LAK with a full core hole on r2SCAN geometries predicts that an O atom (neighbours Zn at 2.02 Å (which has 4 O), In at 2.20 Å (6 O), In at 2.20 Å (5 O), In at 2.34 Å (6 O)) in amorphous In-Zn-O with In:Zn = 2:1 (defect-free, melt-quenched sample 6, broadened by 1 eV, energy scale aligned to the experimental peak of ZnO) (remark: not checked against measurements; a learned potential made the glass) has an oxygen K-edge photoabsorption cross section at peak 1 of 3 of 1.09 Mb, an O K-edge absorption cross section at the 2nd of 3 peaks of 0.82 Mb and an oxygen K-edge X-ray absorption cross section at peak 3 of 3 of 0.67 Mb. LAK with a full core hole on r2SCAN geometries gives an O atom (neighbours Ga at 1.85 Å (which has 4 O), In at 2.11 Å (5 O), In at 2.12 Å (6 O)) in low-density amorphous InGaZnO$_{4}$ (4.75 g/cm³) (defect-free, melt-quenched sample 8, broadened by 1 eV, energy scale aligned to the experimental peak of ZnO) (remark: not checked against measurements; a learned potential made the glass) an oxygen K-edge photoabsorption cross section at peak 1 of 3 of 0.91 Mb, an O K-edge absorption cross section at the 2nd of 3 peaks of 0.83 Mb and an oxygen K-edge X-ray absorption cross section at peak 3 of 3 of 0.46 Mb. LAK with a full core hole on r2SCAN geometries gives the mean spectrum of 8 random O atoms in amorphous In-Ga oxide (In:Ga = 1:1) (defect-free, quenched sample 7, 1 eV broadening, energy scale calibrated to ZnO's measured peak) (remark: not checked against measurements; a learned potential made the glass) an oxygen K-edge photoabsorption cross section at peak 1 of 2 of 0.98 Mb and an O K-edge absorption cross section at the 2nd of 2 peaks of 0.75 Mb. r2SCAN with half a core hole predicts that an O atom (of a hydroxyl; neighbours Zn at 2.02 Å (which has 4 O), Zn at 2.04 Å (4 O), Zn at 2.20 Å (5 O); H at 0.972 Å; 0.97 Å from the defect) at interstitial H (charge +1; as a hydroxyl; nearest metals Zn at 2.4 Å, Zn at 2.4 Å, Zn at 2.6 Å, Zn at 2.7 Å and Zn at 2.7 Å) in amorphous In-Zn-O with In:Zn = 1:5 (convolved with a 1 eV broadening function, energies calibrated on the observed peak of ZnO) (remark: not checked against measurements; a learned potential made the glass) has a height of the only peak in the O K-edge absorption cross-section of 1.53 Mb. LAK with a full core hole on r2SCAN geometries gives an O atom (neighbours Ga at 1.95 Å (which has 4 O), In at 2.23 Å (6 O), In at 2.24 Å (5 O), In at 2.35 Å (6 O); 2.42 Å from the defect) at an O vacancy (charge 0; the missing O was bonded to 2 In and 1 Ga; nearest metals In at 1.9 Å, In at 2.1 Å, Ga at 2.2 Å, In at 3.6 Å and In at 3.6 Å) in amorphous In-Ga-O with In:Ga = 2:1 (convolved with a 1 eV broadening function, energies calibrated on the observed peak of ZnO) (remark: not checked against measurements; a learned potential made the glass; it may ionize in a larger cell) an oxygen K-edge photoabsorption cross section at peak 1 of 2 of 1.34 Mb and an O K-edge absorption cross section at the 2nd of 2 peaks of 0.73 Mb. LAK with a full core hole on r2SCAN geometries predicts that an O atom (neighbours Ga at 1.96 Å (which has 5 O), In at 2.05 Å (5 O), In at 2.09 Å (6 O)) in amorphous InGaZnO_x (In/Ga/Zn molar ratio 2/3/1) (defect-free, melt-quenched sample 2, broadened by 1 eV, energy scale aligned to the experimental peak of ZnO) (remark: not checked against measurements; a learned potential made the glass) has an oxygen K-edge photoabsorption cross section at peak 1 of 4 of 0.79 Mb, an O K-edge absorption cross section at the 2nd of 4 peaks of 0.86 Mb, an oxygen K-edge X-ray absorption cross section at peak 3 of 4 of 0.75 Mb and an O K-edge XAS intensity at the top of peak 4 of 4 (as a cross section) of 0.40 Mb. LAK with a full core hole on r2SCAN geometries predicts that an O atom (neighbours Ga at 1.91 Å (which has 5 O), In at 2.12 Å (6 O), In at 2.22 Å (6 O), In at 2.45 Å (6 O)) in amorphous InGaZnO_x (In/Ga/Zn molar ratio 3/2/1) (defect-free, melt-quenched sample 7, broadened by 1 eV, energy scale aligned to the experimental peak of ZnO) (remark: not checked against measurements; a learned potential made the glass) has an oxygen K-edge photoabsorption cross section at peak 1 of 3 of 0.82 Mb, an O K-edge absorption cross section at the 2nd of 3 peaks of 0.69 Mb and an oxygen K-edge X-ray absorption cross section at peak 3 of 3 of 0.70 Mb. r2SCAN with half a core hole predicts that an O atom (neighbours Ga at 1.86 Å (which has 5 O), Ga at 1.87 Å (4 O), Ga at 1.94 Å (4 O)) in amorphous Ga-Zn-O with Ga:Zn = 2:1 (defect-free, melt-quenched sample 3, broadened by 1 eV, energy scale aligned to the experimental peak of ZnO) (remark: not checked against measurements; a learned potential made the glass) has an oxygen K-edge photoabsorption cross section at peak 1 of 3 of 1.13 Mb, an O K-edge absorption cross section at the 2nd of 3 peaks of 1.24 Mb and an oxygen K-edge X-ray absorption cross section at peak 3 of 3 of 0.56 Mb. r2SCAN with a full core hole gives an O atom (neighbours Ga at 1.89 Å (which has 5 O), Ga at 1.96 Å (6 O), Ga at 1.98 Å (5 O), Ga at 2.04 Å (5 O)) in amorphous Ga-Zn oxide (Ga:Zn = 5:1) (defect-free, quenched sample 8, 1 eV broadening, energy scale calibrated to ZnO's measured peak) (remark: not checked against measurements; a learned potential made the glass) an oxygen K-edge photoabsorption cross section at peak 1 of 2 of 1.65 Mb and an O K-edge absorption cross section at the 2nd of 2 peaks of 0.89 Mb. LAK with a full core hole on r2SCAN geometries predicts that an O atom (neighbours Zn at 1.95 Å (which has 4 O), Zn at 1.96 Å (4 O), Zn at 2.01 Å (4 O), Zn at 2.11 Å (4 O); 2.0 Å from the defect) at an O vacancy (charge +2; the missing O was bonded to 1 Ga and 3 Zn; nearest metals Zn at 2.0 Å, Zn at 2.1 Å, Zn at 2.1 Å, Ga at 2.5 Å and Zn at 3.2 Å) in amorphous InGaZnO_x (In/Ga/Zn molar ratio 1/3/6) (convolved with a 1 eV broadening function, energies calibrated on the observed peak of ZnO) (remark: not checked against measurements; a learned potential made the glass) has an oxygen K-edge photoabsorption cross section at peak 1 of 4 of 1.08 Mb, an O K-edge absorption cross section at the 2nd of 4 peaks of 0.77 Mb, an oxygen K-edge X-ray absorption cross section at peak 3 of 4 of 0.56 Mb and an O K-edge XAS intensity at the top of peak 4 of 4 (as a cross section) of 0.45 Mb. r2SCAN with a full core hole gives an O atom (neighbours Ga at 1.87 Å (which has 4 O), In at 2.09 Å (5 O), In at 2.16 Å (5 O)) in amorphous InGaZnO_x (In/Ga/Zn molar ratio 3/1/1) (defect-free, melt-quenched sample 6, broadened by 1 eV, energy scale aligned to the experimental peak of ZnO) (remark: not checked against measurements; a learned potential made the glass) an oxygen K-edge photoabsorption cross section at peak 1 of 4 of 1.05 Mb, an O K-edge absorption cross section at the 2nd of 4 peaks of 0.93 Mb, an oxygen K-edge X-ray absorption cross section at peak 3 of 4 of 0.48 Mb and an O K-edge XAS intensity at the top of peak 4 of 4 (as a cross section) of 0.44 Mb. r2SCAN with half a core hole predicts that an O atom (neighbours Ga at 1.87 Å (which has 4 O), Zn at 1.91 Å (3 O), Zn at 2.07 Å (4 O), Zn at 2.10 Å (4 O); 2.84 Å from the defect) at an O vacancy (charge +2; the missing O was bonded to 4 Zn; nearest metals Zn at 1.9 Å, Zn at 2.4 Å, Zn at 2.7 Å, Zn at 2.8 Å and Ga at 3.1 Å) in amorphous Ga-Zn-O with Ga:Zn = 1:5 (convolved with a 1 eV broadening function, energies calibrated on the observed peak of ZnO) (remark: not checked against measurements; a learned potential made the glass; includes a lasting rearrangement of the glass) has a height of the only peak in the O K-edge absorption cross-section of 1.43 Mb.